{"compound": "amorphous In-Ga oxide (In:Ga = 1:1)", "system": "Ga atom (neighbours O at 1.90, 1.96, 1.99 and 2.17 Å; H at 1.67 Å; nearest metal Ga at 3.05 Å; 1.67 Å from the defect) at an O vacancy holding one H (charge +1; as H on metal; the missing O was bonded to 1 In and 2 Ga; nearest metals Ga at 1.8 Å, Ga at 2.2 Å, In at 2.5 Å, Ga at 2.8 Å and In at 3.6 Å)", "method": "LAK on r2SCAN geometries", "remark": "such values missed their lab check; a learned potential made the glass", "nuclear quadrupole coupling constant C_Q of ⁷¹Ga [MHz]": 16.7, "quadrupole asymmetry parameter η": 0.83}
{"compound": "gas-phase reaction InH2(OMe) → InH3 + HCHO", "method": "CCSD(T)//PBE0-D3(BJ)", "remark": "not checked against measurements", "ΔH^‡(298 K), single step [kJ mol⁻¹]": 125.0}
{"compound": "organosilicate glass (SiCOH) with two methyl groups to three Si (modelled as Si27C18O45H54)", "system": "one Cl2 molecule", "method": "transition-state theory on r2SCAN on r2SCAN+rVV10 geometries", "remark": "not checked against measurements; the glass is a bond-switching model; may hold only below about 10^5 Pa; for the intact gas, which may also react with the glass; uncertain by an order of magnitude or more; a real film may be far more permeable; in some cells a lower path may be missing, or the top is approximate, as no saddle converged, or what the saddle joins is unconfirmed", "log10 of the permeation coefficient in mol/(m·s·Pa) (low-pressure limit, 25 °C, median of 5 cells)": -28.4}
{"compound": "decomposition of adsorbed SiI2CH3 to adsorbed CH3 and adsorbed SiI2 on the Mo(110) surface", "method": "harmonic transition-state theory on rev-vdW-DF2", "remark": "this method missed its lab check on barriers; a reactant or product has no intact minimum; further bonds break past the saddle", "log10 k_f(200 °C) in s⁻¹": 2.9, "log10 k_f(300 °C) in s⁻¹": 4.6, "log10 k_f(400 °C) in s⁻¹": 5.7}
{"compound": "gas-phase reaction SnH2Et2 → SnHEt2 + H", "method": "r2SCAN-D4//PBE0-D3(BJ)", "bond dissociation enthalpy at 298 K [kJ mol⁻¹]": 304.9}
{"compound": "1T-HfS2", "space_group": "#164", "system": "Ta atom occupying a Hf lattice site (Ta_Hf)", "method": "DD-RSH-CAM", "nearest-neighbour Ta–S distance, charge state +1 [Å]": 2.45, "off-center distance of the Ta dopant, charge state +1 [Å]": 0.01, "nearest-neighbour Ta–S distance, charge state 0 [Å]": 2.46, "off-center distance of the Ta dopant, charge state 0 [Å]": 0.00, "nearest-neighbour Ta–S distance, charge state -1 [Å]": 2.50, "off-center distance of the Ta dopant, charge state -1 [Å]": 0.00}
{"compound": "interstitial B in a stack of monoclinic ZrO2(010) between TiN(001) electrodes with 5.5 more O per nm²", "system": "1.2 Å from the electrode's outer plane at interface 1, 9.2×10¹³ per cm²", "method": "HSE06", "remark": "one site in one model; includes a wider rearrangement of the stack; only its sign was checked against measurements", "ΔΦ_e, positive for increasing effective work function [eV]": -0.11}
{"compound": "reaction Al(CH3)3* + CuCl* → Al(CH3)3Cl* + Cu* on Cu(111)", "method": "r2SCAN+rVV10//rev-vdW-DF2", "remark": "this method puts whole depositions too far uphill", "ΔE_rxn (species adsorbed separately) [eV]": 0.37}
{"compound": "tetragonal Ru2YP2", "space_group": "#139", "system": "r2SCAN-relaxed structure", "method": "HSE06", "a-axis ρ₀λ figure of merit in the constant-mean-free-path approximation [×10⁻¹⁶ Ω m²]": 21.9, "ρ₀λ product along c (constant mean free path approximation) [×10⁻¹⁶ Ω m²]": 11.9, "ρ·λ (constant-MFP model, with ρ taken as 3/Tr σ) [×10⁻¹⁶ Ω m²]": 17.1}
{"compound": "surface reaction Ru(CH2CHCHCH2)* + O* ⟶ Ru(CH2CHCHCH)* + OH* on the Ru(10-11) slab", "method": "harmonic transition-state theory on RPBE//rev-vdW-DF2", "log10 of the site-normalized forward rate constant in s⁻¹ at unit coverages, 200 °C": -1.0, "log10 of the site-normalized forward rate constant in s⁻¹ at unit coverages, 300 °C": 1.5, "log10 of the site-normalized forward rate constant in s⁻¹ at unit coverages, 400 °C": 3.2, "lg(k_rev/s⁻¹) at 300 °C, site-normalised, unit coverages": 4.3}
{"compound": "amorphous InGaZnO4", "system": "O atom (bonded to 1 In, 1 Ga and 1 Zn; 2.67 Å from the defect) at an O vacancy holding two H (charge 0; as two H on metals; the missing O was bonded to 3 In and 1 Ga; nearest metals Ga at 1.7 Å, In at 2.1 Å, In at 2.3 Å, In at 2.6 Å and Zn at 3.4 Å)", "method": "r2SCAN", "remark": "not checked against measurements; a learned potential made the glass; with the core hole its sign may differ", "initial-state O 1s core-level binding energy shift relative to the O average in the defect-free film [eV]": -0.12, "O 1s binding energy shift without final-state effects, relative to the same atom in the absence of the defect [eV]": -0.16}
{"compound": "a-SiO_x with x = 1.75 (simulation cell: Si40O70)", "system": "reaction Si-Si + HF → Si-F + H-Si of one molecule with one Si-Si bond, at one 2.32 Å bond picked as typical, with the attacked Si bonded to 3 O and 1 Si, and the leaving Si to 3 O and 1 Si at angles of 104°, 114° and 115° to the bond, in the product", "method": "r2SCAN+rVV10", "remark": "the glass is a bond-switching model", "net charge on the attacked Si by Bader partitioning [e]": 3.27, "net Bader charge on the departing Si [e]": 3.12, "net atomic charge of the molecule's F from Bader analysis [e]": -0.85, "Bader charge on the transferred H atom [e]": -0.68}
{"compound": "the product complex of the gas-phase protolysis RuF5 + N2H4 → Ru(NH2NH)F4 + HF", "system": "quartet", "method": "PBE0-D3(BJ)//ωB97X-D3(BJ)", "remark": "not checked against measurements; spin-contaminated", "ΔH_298 with respect to the isolated reactants [kJ mol⁻¹]": -207.4}
{"compound": "gaseous HfH(vinyl)3⁺", "system": "doublet, rearranged, cation of: hydridotrivinylhafnium", "method": "ωB97X-D3(BJ)", "ZPE correction [eV]": 3.659}
{"compound": "wz-Al0.75Sc0.25N with a cation-site Y concentration of 8.33%", "system": "(0001) film, +1% biaxial strain, one Al32Sc12Y4N48 SQS", "method": "r2SCAN+rVV10", "mean Born effective charge of aluminum at right angles to the c axis [e]": 2.64, "mean c-axis Born effective charge of Al [e]": 2.75, "mean Born effective charge of yttrium at right angles to the c axis [e]": 3.19, "mean c-axis Born effective charge of Y [e]": 3.38, "mean Born effective charge of scandium at right angles to the c axis [e]": 2.99, "mean c-axis Born effective charge of Sc [e]": 3.33}
{"compound": "a single O adatom on Pt(111)", "method": "transition-state theory on r2SCAN+rVV10", "remark": "this method missed its lab check on barriers; the program warned about an electronic state", "Γ_hop per path in the easiest direction at 25 °C [s⁻¹]": 3.8, "Γ_hop per path in the easiest direction at 100 °C [s⁻¹]": 1200, "Γ_hop per path in the easiest direction at 250 °C [s⁻¹]": 800000, "Γ_hop per path in the easiest direction at 400 °C [s⁻¹]": 3e+07}
{"compound": "beta-Ga2O3", "system": "N-N pair (N_O–N_O), charge -1, spin 1/2, on the O site with 3 Ga at a mean 1.87 Å and the O site with 3 Ga at a mean 1.87 Å, about C2h symmetry, nucleus: Ga with 1 N at 1.90 Å and 5 O at 1.97 to 2.15 Å, 1.9 Å from the atom with the most spin, mean of 2 alike", "method": "PBEsol on HSE06 geometries", "remark": "this charge is never the stable one", "C_Q(⁶⁹Ga) [MHz]": -33.8, "net spin within the atom's Voronoi cell [electrons]": 0.001}
{"compound": "amorphous Si3N4 with 4.3 NH2 and 4.3 NH per nm²", "system": "reaction N-H* + SnCl4 → N-SnCl3* + HCl, 1.16 nm² cell", "method": "HSE06-D3(BJ)//r2SCAN+rVV10", "remark": "r2SCAN+rVV10 missed its lab check on barriers; its edge-sharing tetrahedra may be unusually reactive; one patch of a glass that a learned potential made; the saddle may be that of another motion; the slab has a lower form", "transition-state energy relative to the adsorbed state [eV]": 0.73, "energy of the transition state with respect to the separated reactants [eV]": -0.98, "largest local barrier along the path, from an on-path minimum [eV]": 0.93}
{"compound": "the reaction SiH2F* → SiH2* + F* on Si-terminated Mo5Si3(110)", "method": "r2SCAN+rVV10//rev-vdW-DF2", "remark": "not checked against measurements", "ΔE_rxn (species adsorbed separately) [eV]": 0.63}
{"compound": "wurtzite ZnO", "space_group": "#186", "system": "Ga atom occupying a Zn lattice site (Ga_Zn)", "method": "r2SCAN", "nearest-neighbour Ga–O distance, charge state +1 [Å]": 1.86, "off-center distance of the Ga dopant, charge state +1 [Å]": 0.01}
{"compound": "otherwise clean Si0.5Ge0.5(001)-2×1, strained to the lattice of Si (−2.0%)", "system": "reaction CH2* → CH* + H* (decomposition of an adsorbed fragment; the group's H moves to a surface Si atom that is two bonds from its site) bridging the two atoms of one dimer (Si and Si), 2.36 nm² cell", "method": "r2SCAN+rVV10", "remark": "one random arrangement of the alloy", "d(H–Si) at the TS (bond formed) [Å]": 1.73, "d(C–H) at the TS (bond cleaved) [Å]": 1.79, "lower bound on the imaginary frequency of the transition state [cm^-1]": 1231}
{"compound": "4H-SiC", "space_group": "P63mc", "system": "B on C's site next to interstitial O, in its lowest form at each charge", "method": "r2SCAN", "remark": "not checked against measurements", "relaxation volume for q = +2, E_F at the VBM [Å³]": 12.1, "V_rel (q = +2, E_F = CBM) [Å³]": 12.8, "linear strain dependence of the formation energy under in-plane biaxial tension on (001), defect charge +2, Fermi level pinned at the valence band edge [meV/%]": -417, "strain sensitivity of the defect formation energy under [100] uniaxial tensile stress, signed minimum over orientations (q = +2, Fermi level at VBM) [meV/%]": -198, "formation energy change per unit tensile strain under [100] uniaxial stress, highest value over orientations, q = +2, E_F at the valence band maximum [meV/%]": -105}
{"compound": "amorphous gallium-zinc oxide (1:1 Ga:Zn)", "system": "O atom (bonded to 2 Ga and 1 Zn; 2.66 Å from the defect) at an O vacancy holding two H (charge +2; as one H on metal and a hydroxyl; the missing O was bonded to 2 Ga and 2 Zn; nearest metals Ga at 1.8 Å, Zn at 2.6 Å, Zn at 2.9 Å, Ga at 3.0 Å and Zn at 3.1 Å)", "method": "HSE06 on r2SCAN geometries", "remark": "such values missed their lab check; a learned potential made the glass", "C_Q (e²qQ/h) of ¹⁷O [MHz]": 6.35}
{"compound": "the gas-phase dissociative ionization e⁻ + HfCl(NH2)2 → Hf(NH2)2⁺ + Cl + 2 e⁻", "method": "r2SCAN-D4//ωB97X-D3(BJ)", "remark": "not checked against measurements", "0 K thermochemical limit for the reaction [eV]": 11.60}
{"compound": "gaseous 1-methoxy-2-methyl-2-propanol (Hmmp)", "system": "O atom (bonded to 2 C), isolated molecule", "method": "r2SCAN on r2SCAN+rVV10 geometries", "Bader atomic charge q(O) in the electronic ground state [e]": -1.15, "net Bader charge of the core-ionized oxygen atom, core-hole charge included [e]": -0.65}
{"compound": "amorphous Ga-Zn oxide (Ga:Zn = 1:2)", "system": "Zn atom (bonded to 4 O; 2.74 Å from the defect) at an O vacancy holding one H (charge +1; as H on metal; the missing O was bonded to 2 Ga and 2 Zn; nearest metals Ga at 1.7 Å, Zn at 2.5 Å, Zn at 2.7 Å, Zn at 3.4 Å and Ga at 3.6 Å)", "method": "HSE06 on r2SCAN geometries", "remark": "such values missed their lab check; a learned potential made the glass; includes a lasting rearrangement of the glass", "⁶⁷Zn quadrupole coupling constant (C_Q) [MHz]": 32.3}
{"compound": "interstitial Ag in amorphous Ta50C25N25", "system": "optimized from starting points in the largest free-volume pockets, avg. over sites", "method": "RPBE on r2SCAN geometries", "remark": "the same calculation in r2SCAN missed its lab check; a learned potential made the glass; the glass settled further at some sites; single hops understate the barrier to diffusion", "single-hop diffusion barrier, easiest hop [eV]": 1.67, "E_sol at the TS of the minimum-barrier hop (vs. bulk Ag) [eV]": 3.64}
{"compound": "a-InGaZnO (In:Ga:Zn = 3:1:1)", "system": "O atom (bonded to 4 In; 3.53 Å from the defect) at interstitial H (charge +1; as a hydroxyl; nearest metals In at 2.6 Å, In at 2.7 Å, Zn at 2.9 Å, In at 2.9 Å and In at 3.1 Å)", "method": "r2SCAN", "remark": "such values missed their lab check; a learned potential made the glass; the sign means little, as η is near 1", "C_Q (e²qQ/h) of ¹⁷O [MHz]": -2.46, "quadrupole asymmetry parameter η": 0.96}
{"compound": "Ca-Hf co-doped wurtzite AlN with 8.33% Ca and 8.33% Hf on the cation sites", "system": "single-domain (0001) epitaxial film, +3% biaxial strain, alloy modeled by one Al40Ca4Hf4N48 SQS", "method": "PBEsol", "remark": "not checked against measurements", "elastic constant C11 [GPa]": 275, "elastic constant C12 [GPa]": 108, "elastic constant C13 [GPa]": 111, "elastic constant C33 [GPa]": 191, "elastic constant C44 [GPa]": 107}
{"compound": "loss of O⁻ from MoO2(OH) on gas-phase electron attachment to leave neutral MoO(OH)", "method": "r2SCAN-D4//ωB97X-D3(BJ)", "remark": "not checked against measurements", "0 K thermochemical limit for the reaction [eV]": 5.04}
{"compound": "hydroxylated (0001) surface of α-Al2O3 with a bridging OH density of 15.3 nm⁻²", "system": "Cl atom (in Cl4Mo; bonded to Mo; one of 4 alike) of the adsorbed product of the step O-H* + MoCl5 → O-MoCl4* + HCl, at a coverage of 0.73/nm²", "method": "r2SCAN ΔSCF on r2SCAN+rVV10 geometries", "remark": "its lab check passed, but had no case like this; the product may have lower forms", "Cl 2p3/2 XPS peak position on a binding-energy scale zeroed at the adsorbate-free surface's vacuum level and calibrated with one measured line [eV]": 202.74}
{"compound": "Si nitride Si-N scission by H3PO4 (Si(OH)2F-NHSiH3 cluster, aqueous phase)", "system": "3 additional explicit water molecules, 1 M etchant, associative mechanism", "method": "ωB97M-V/SMD//B3LYP-D4", "remark": "this method missed its lab check", "complexation free energy at 25 °C (reactant complex minus separated reactants) [kJ mol⁻¹]": 14.7, "Gibbs energy of activation Δ‡G for TS1 measured from the isolated reactants (formation of the Si-O bond, 25 °C) [kJ mol⁻¹]": 29.9, "Gibbs energy change from the separated reactants to the first intermediate (adduct) at 25 °C [kJ mol⁻¹]": 23.2, "ΔG‡(TS2, H transfer) measured from the separated reactants at 25 °C [kJ mol⁻¹]": 36.2, "G_rel of intermediate 2 (adduct, 25 °C, reference: reactants at infinite separation) [kJ mol⁻¹]": -0.5, "free energy at 25 °C of the third activated complex (cleavage of the Si-N bond) with the separated reactants taken as zero [kJ mol⁻¹]": 18.7}